Simulation summary

herzenbergite (SnS), (100) biaxial strain, ε = +2.4% by LDA -> lowest optical phonon at the zone centre (negative if imaginary) 47.81 cm⁻¹
InGaO2 (P-6m2) by PBE+D3(BJ) -> formation energy -1.26 eV per atom
InGaP2 (P-4m2), constrained to the InGaAs2 lattice by PBE -> elastic constant C44 37.81 GPa, Poisson's ratio (Hill average) 0.115, longitudinal speed of sound in a polycrystal 4.389 km/s, transverse speed of sound in a polycrystal 2.894 km/s, elastic Debye temperature 315.9 K
Ge2Si (I4/mmm) by PBE -> density of states within about 0.2 eV of the Fermi level 0.437 states/eV per atom, mean Fermi velocity 11.19 10⁵ m/s, energy relative to the Pm structure 387.5 meV/atom
WMoGeSi3 (Pm) by PBEsol -> lattice constant a 6.454 Å, lattice constant b 3.224 Å, lattice constant c 7.912 Å, density 8.809 g/cm³, mean distance to the nearest neighbour 2.593 Å, β of the conventional cell 90.01 °
ScZnTlC2 (P-4m2), under 15 GPa pressure by RPBE (remark: doubtful) -> density of states within about 0.2 eV of the Fermi level 0.098 states/eV per atom
La2ScAlO6 (P-6m2) by PBEsol -> volume 14.1 Å³ per atom
HfWO5 (Pm), -1.2% [001] uniaxial strain by r2SCAN -> volume 13.5 Å³ per atom
InGa2BN4 (P3m1), under 12 GPa pressure by PET-MAD-S 1.6 (machine-learned potential) -> volume 10.4 Å³ per atom
TaWMoNi (F-43m) by PBE -> formation energy 0.07 eV per atom
TiSSe, sheet, -1.2% biaxial strain in its plane by GFN1-xTB (tight binding) -> energy relative to the unstrained cell 1.657 meV/atom, mean in-plane stress, positive in tension -0.580 N/m
cubic KTaO3, (001) in-plane biaxial strain of +2%, no out-of-plane cell relaxation by SevenNet-l3i5 (machine-learned potential) -> energy relative to the unstrained cell 14.86 meV/atom, mean in-plane stress, positive in tension 8.652 GPa